DFT results

Crystal; Method; Remark; Thermodynamic threshold energy at 0 K [eV]
gas-phase dissociative electron attachment e⁻ + Ni(MeCp) → Ni⁻ + MeCp; B2GP-PLYP-D3(BJ)//ωB97X-D3(BJ); not checked against measurements; 1.76
ionizing electron–molecule collision e + Zn(CF₃) → CF₃ + Zn⁺ + 2e in the gas phase; PBE0-D3(BJ)//ωB97X-D3(BJ); not checked against measurements; 9.98
dissociative electron capture by YO(OH) in the gas phase giving YO + OH⁻; CCSD(T)//ωB97X-D3(BJ); not checked against measurements; 2.78
reaction GaH₂(NH₃)(g) + e⁻ → GaH(NH₃)⁻(g, weakly bound fragment complex) + H(g); CCSD(T)//ωB97X-D3(BJ); not checked against measurements; 2.04